Simulation summary

the gas-phase ligand exchange Cu(dmap)2 + SiH(CH3)3 → CuH(dmap) + Si(CH3)3(OCH(CH2N(CH3)2)(CH3)) (dmap: 1-dimethylamino-2-propoxide) was studied in r2SCAN-D4//ωB97X-D3(BJ) (remark: not checked against measurements), where its reaction enthalpy at 298 K equals 44.3 kJ/mol.
Within r2SCAN-D4//ωB97X-D3(BJ), the gas-phase oxidative addition Mo(CH2CHCH2)Cp(CO) + HCl → MoH(CH2CHCH2)CpCl(CO) (remark: the same calculation in ωB97M-V missed its lab check on transition metals' reaction enthalpies; a species has a lower, rearranged form; the path may end in a higher isomer of the product) is found to have a reaction enthalpy at 298 K of -134.0 kJ/mol.
Within PW6B95-D3(BJ)//ωB97X-D3(BJ), the gas-phase abstraction Ir(EtCp)(CO)2 + O → Ir(cyclo[C(CHCH3)CHCHCHCH])(CO)2 + OH (remark: the same calculation in ωB97M-V missed its lab check on transition metals' reaction enthalpies) is found to have a reaction enthalpy at 298 K of -66.1 kJ/mol.
the gas-phase ligand-exchange reaction Ti(CH3)2I2 + Al(CH3)3 → Ti(CH3)3I + Al(CH3)2I was studied in CCSD(T)//ωB97X-D3(BJ) (remark: not checked against measurements), where its reaction enthalpy at 298 K equals 24.4 kJ/mol.
the gas-phase protolysis Hf(N(CH3)2)3Cp + N2H4 → Hf(N(CH3)2)3(NH2NH) + CpH was studied in r2SCAN-D4//ωB97X-D3(BJ) (remark: the same calculation in ωB97M-V missed its lab check on transition metals' reaction enthalpies), where its reaction enthalpy at 298 K equals 49.9 kJ/mol.
Within CCSD(T)//PBE0-D3(BJ), the gas-phase reaction cyclo[C(CHCHO)CHCHCHCH] → cyclo[C(CHCO)CHCHCHCH] + H is found to have a reaction enthalpy at 298 K of 322.9 kJ/mol.
Within PW6B95-D3(BJ)//ωB97X-D3(BJ), the gas-phase addition reaction Ru[C(CH2)3](CO)2 + SiH4 → RuH(SiH3)[C(CH2)3](CO)2 (tmm: trimethylenemethane) (remark: the same calculation in ωB97M-V missed its lab check on transition metals' reaction enthalpies; a species has a lower, rearranged form; the bond is only partly broken in the product) is found to have a reaction enthalpy at 298 K of -101.9 kJ/mol.
Within PBE0-D3(BJ)//ωB97X-D3(BJ), gas-phase oxidative addition of SiH2Cl2 at Rh(C2H4)2(acac) to form Rh(SiH2Cl)(C2H4)2(acac)Cl (acac: acetylacetonate) (remark: the same calculation in ωB97M-V missed its lab check on transition metals' reaction enthalpies) is found to have a reaction enthalpy at 298 K of 21.9 kJ/mol.
the gas-phase reaction MoCp2 + Si(OH)(OSiH3)3 → MoH(OSi(OSiH3)3)Cp2 (second reactant: a molecular model of a lone silanol; surface modeled: silica) was studied in PBE0-D3(BJ)//ωB97X-D3(BJ) (remark: not checked against measurements), where its reaction enthalpy at 298 K equals -124.3 kJ/mol.
Within PBE0-D3(BJ)//ωB97X-D3(BJ), the gas-phase addition Mo((CH3)3CN)2Cl2 + HCl → Mo((CH3)3CNH)((CH3)3CN)Cl3 (remark: not checked against measurements) is found to have a reaction enthalpy at 298 K of -70.8 kJ/mol.
the gas-phase protolysis Ta((CH3)3CN)(N(CH3)2)3 + (CH3)3CNH2 → Ta((CH3)3CNH)((CH3)3CN)(N(CH3)2)2 + HN(CH3)2 was studied in PBE0-D3(BJ)//ωB97X-D3(BJ) (remark: the same calculation in ωB97M-V missed its lab check on transition metals' reaction enthalpies), where its reaction enthalpy at 298 K equals -1.5 kJ/mol.
the gas-phase oxidative addition Rh(CH2CHCH2)(CO)2 + H2S → RhH(CH2CHCH2)(SH)(CO)2 was studied in PBE0-D3(BJ)//ωB97X-D3(BJ) (remark: the same calculation in ωB97M-V missed its lab check on transition metals' reaction enthalpies; a species has a lower, rearranged form; the path may end in a higher isomer of the product), where its reaction enthalpy at 298 K equals 12.3 kJ/mol.